Calculated properties

When the reaction Hf* + 4 F* + 2 SiH4(g) → Hf vacancy + HfH2F2(g) + 2 SiH3F(g) at a top Hf atom (originally bonded to 6 F) on (100) facet of HfF4 (1.52 nm² surface cell) is calculated with RPBE//r2SCAN+rVV10 (remark: r2SCAN+rVV10 missed its lab check on which materials etch), the overall reaction energy per removed atom is 3.02 eV.
When an In atom (bonded to 5 O; 3.58 Å from the defect) at an O vacancy holding two H (charge 0; as two H on metals; the missing O was bonded to 1 Ga and 2 Zn; nearest metals Zn at 1.8 Å, Zn at 1.9 Å, Ga at 2.4 Å, Zn at 3.3 Å and Ga at 3.3 Å) in amorphous In-Ga-Zn oxide (In:Ga:Zn = 1:1:4) is calculated with r²SCAN (remark: such values missed their lab check, which had only other elements; a learned potential made the glass), the QCC C_Q for In-115 is -233 MHz and the electric field gradient asymmetry parameter is 0.42.
When the gas-phase reaction SiF3(NHtBu) → SiF3(NH2) + Me2C=CH2 is calculated with CCSD(T)//PBE0-D3(BJ) (remark: not checked against measurements), the reaction enthalpy at 298 K is 64.0 kJ/mol.
When rock-salt TaC (Fm-3m) is calculated with r²SCAN (remark: not checked against measurements), the total Fermi surface area, summed over both spins is 43.7 Å⁻², the ⟨v_F⟩ is 10.2 ×10⁵ m/s and the density of states at the Fermi level is 0.299 states/(eV atom).
We ran HSE on interstitial F in bixbyite In2O3 (Ia-3) (charge 0, spin 1/2, about C1 symmetry, nucleus: O with 4 In at 2.14 to 2.23 Å, 2.67 Å from the atom with the most spin) and found that its ¹⁷O isotropic hyperfine coupling constant is -11.2 MHz, its ¹⁷O anisotropic hfi parameter (A∥ − a)/2 is -10.8 MHz, its nuclear quadrupole coupling constant of ¹⁷O is 1.02 MHz, its asymmetry parameter η is 0.88, its ∫(ρ↑ − ρ↓) dV over the atom's Voronoi cell is 0.059 electrons and its N_s↑ − N_s↓ in the atom's PAW sphere is 0.002 electrons.
We ran r2SCAN+rVV10 on a Mg adatom on Cu(111) (unreacted with the surface) (remark: this method missed its lab check) and found that its adatom adsorption energy vs. free atom, sign chosen so that positive means bound is 2.06 eV.
When the gas-phase dissociative electron attachment e⁻ + SiCl2(NCO) → SiCl(NCO) + Cl⁻ is calculated with ωB97M-V//ωB97X-D3(BJ) (remark: not checked against measurements), the thermochemical threshold at 0 K is -0.84 eV.
We ran ωB97M-V//ωB97X-D3(BJ) on gaseous IrOCl4 (name: tetrachlorooxoiridium) (remark: not checked against measurements; spin-contaminated) and found that its vertical EA is 4.28 eV.